reaction Mo(CH2CHCH2)Cp(CO)2* → Mo(cyclo[CCHCHCHCH])(CH2CHCH2)(CO)2* + H* on Mo(321) precovered with 6.6 CO per nm², cell cross-section 1.67 nm^2 | rev-vdW-DF2 (remark: this method missed its lab check on clean surfaces' barriers; the barrier may be far too high, as the path may not begin at the reactant's lowest pose; the barrier may be too low, as DFT didn't follow the whole path; any barrier to entering the layer is left out) | transition-state energy referenced to the vapour-phase reactant -2.15 eV
reaction Ir(EtCp)(chd)* → Ir(cyclo[CH2CHCHCHCHCH])(EtCp)* + H* on Ir(111) precovered with 5.6 CO per nm², 1.61 nm² cell, chd: 1,3-cyclohexadiene | optB88-vdW//rev-vdW-DF2 (remark: the same calculation in rev-vdW-DF2 missed its lab check on clean surfaces' barriers; any barrier to entering the layer is left out) | transition-state energy referenced to the vapour-phase reactant -0.72 eV